According to HSE06 on r2SCAN+rVV10 geometries, a free-standing (001) slab of monoclinic (P21/c) Hf₀.₅Zr₀.₅O₂ with 6 cation layers (layered Hf/Zr ordering, 1 adsorbed HCl per face, 27 Å² surface cell) (remark: not checked against measurements; sensitive to the arrangement of H; the k-mesh can miss a band edge) has an electron affinity (from the bulk band edge, face with the higher vacuum level) of 3.46 eV and an electron affinity (from the bulk band edge, face with the lower vacuum level) of 2.76 eV.

According to DFT (LDA), polar orthorhombic (Pca21) Hf0.5Zr0.5O2 with Y on 3.12% of the cation sites and Ta on 3.12% of the cation sites (stress-free, one quasi-random Hf15Zr15YTaO64 cell, uniform polarization reversal through the tetragonal structure) (remark: the same calculation in r2SCAN+rVV10 missed its lab check; real films switch at far lower fields) has an intrinsic coercive field from the path's steepest slope (forward) of 13.9 MV/cm and an intrinsic coercive field from the path's steepest slope (backward) of 13.9 MV/cm.

According to scalar-relativistic Hartree-Fock, the isolated neutral Zn–Pd diatomic system (lowest-energy electronic solution found, vs. two non-interacting atoms) (remark: not checked against measurements) has an interaction energy (0.7 Å apart) of 616.3 eV, an interaction energy (0.8 Å apart) of 371.1 eV, an interaction energy (0.9 Å apart) of 232.8 eV, an interaction energy (1 Å apart) of 148.3 eV, an interaction energy (1.1 Å apart) of 95.76 eV and an interaction energy (1.2 Å apart) of 61.80 eV.

At the HSE06-D3(BJ)//r2SCAN+rVV10 level, the reaction [C2H5O]* + Ru(tmm)(CO)3 → [C2H5O]Ru(tmm)(CO)2* + CO (Ru(tmm)(CO)3 = tricarbonyl(trimethylenemethane)ruthenium) at a full inhibitor layer of ethanol (bound by EtOH + OH* → C2H5O* + H2O; 4.1 per nm²) on amorphous TiO2 with 4.1 OH per nm² (1.46 nm² cell) (remark: not checked against measurements; an unconfirmed saddle; one patch of a glass that a learned potential made) shows a transition-state energy (relative to the separated reactants) of 0.96 eV and an activation barrier (from the adsorbed state) of 1.73 eV.

At the rev-vdW-DF2 level, Cu(Me-amd) adsorbed on Al-terminated θ-CuAl2(001) (Me-amd: N,N'-dimethylacetamidinate) (remark: this method missed its lab check; some starts fell apart, so it may be short-lived) shows an adsorption energy (negative if bound) of -4.42 eV and a formation energy (against Cu(s), CH4(g), NH3(g) and H2(g)) of 3.08 eV.

According to optB88-vdW//r2SCAN+rVV10, the reaction O-H* + Hf(NMe2)4 → O-Hf(NMe2)3* + HNMe2 (Hf(NMe2)4 = tetrakis(dimethylamido)hafnium) at a full inhibitor layer of ethanol (bound by EtOH + OH* → C2H5O* + H2O; 5.9 per nm²) on a-HfO₂ slab with 6.7 surface OH per nm² (1.19 nm² periodic slab model) (remark: not checked against measurements; a lower path may exist; from a constrained structure, not a true saddle; one patch of a glass that a learned potential made) has a transition-state energy (relative to the separated reactants) of 3.20 eV, an activation barrier (from the adsorbed state) of 4.29 eV and a shift of the transition-state energy by the inhibitor (inhibited less uninhibited surface, each at its best site) of 5.22 eV.

At the DFT-PBEsol level, rutile-type TiO₂ with 2 substitutional Al on the Ti sublattice and 1 vacancy on the O sublattice per 16-formula-unit cell ((001) film, biaxial strain η = -1%, minimum-energy configuration among those sampled, Cm space group, ideal rutile coordinates with a ≤ b, single domain, strain-clamped, at 0 K) (remark: the same calculation in r2SCAN+rVV10 missed its lab check; the rutile cell can't hold a distortion that may lower it; functionals disagree on whether it's polar; seems to include a switch that may be irreversible; the cell is polar, so this may be a frozen ferroelectric's response; r2SCAN+rVV10 missed a lab check of how strain shifts anatase's soft mode; undoped rutile TiO2 comes out much too soft) shows a polarization induced by 1 MV/cm (normal to the film, in the softer sense) of 29.98 μC/cm² and an energy density stored at 1 MV/cm (normal to the film, in the softer sense) of 5.75 J/cm³.

At the harmonic transition-state theory on r2SCAN+rVV10//rev-vdW-DF2 level, the decomposition of surface-bound CH₃Cl to surface-bound CH₃ and chlorine adatom on Rh(211) (remark: the same calculation in rev-vdW-DF2 missed its lab check on barriers; the slab's lower magnetic state isn't used) shows a log10 of the forward rate constant in s⁻¹ (200 °C) of 7.3, a log10 of the forward rate constant in s⁻¹ (300 °C) of 8.3, a log10 of the forward rate constant in s⁻¹ (400 °C) of 9.0, a log10 of the backward rate constant in s⁻¹ (300 °C, per site at unit coverages) of -6.9 and a log10 of the reaction probability per collision from the gas (300 °C) of 0.0.

According to rev-vdW-DF2, C₂H₄ adspecies on the Si termination of NbSi₂(101̄2) has a shortest bond from adsorbate C to surface Si of 1.94 Å, a longest C-H bond length within the adsorbate of 1.13 Å and a C-C bond length within the adsorbate of 1.56 Å.

At the r2SCAN on r2SCAN+rVV10 geometries level, the reaction Si-O + HCl → Si-Cl + H-O of one molecule with one Si-O bond in fluorosilicate glass (SiOF) with 7% F (modelled as Si36F8O68) (at one 1.62 Å bond picked as typical, with the attacked Si bonded to 4 O, and the leaving O to 2 Si at an angle of 142° to the bond) (remark: the same calculation in r2SCAN+rVV10 missed its lab check on reaction energies; the glass is a bond-switching model) shows a reaction energy (from the free gas and the empty glass, negative if favourable) of 1.26 eV.

At the r2SCAN+rVV10//rev-vdW-DF2 level, CH₃O_ads → HCHO_ads + H_ads on silicon-terminated CoSi₂(111) (remark: not checked against measurements) shows a reaction energy (each species adsorbed separately) of 0.31 eV.

According to DFT-r2SCAN, C_Al in ScAl₇N₈ (Cm) (ordered alloy, Wyckoff position 2a, coordinated by 4 N at an average distance of 1.91 Å) (remark: the spin is unsure) has a unpaired electrons (charge +1) of 0.0, a unpaired electrons (charge -1) of 0.0, a unpaired electrons (charge -2) of 1 and a local moment on the C atom (charge -2, in its PAW sphere) of 0.36 μB.